Simulation summary

Within MS1, Ca2VO3 (Immm) is found to have a largest local magnetic moment (spin contribution) of 2.532 Bohr magnetons.

GeHfO6Sc2 (P-6m2) was studied in SevenNet-l3i5 (machine-learned potential) (remark: without LO-TO splitting), where its maximum zone-center phonon frequency (no LO-TO splitting) equals 626 cm-1.